Computed values

Al<sub>2</sub>InB<sub>3</sub>N<sub>6</sub> (#8)
functional: DFT (PBE)
remark: doubtful: it includes the strain energy of another functional's geometry
energy of mixing from AlBN2 and InBN2 in the Cm structure: 5.982 meV/atom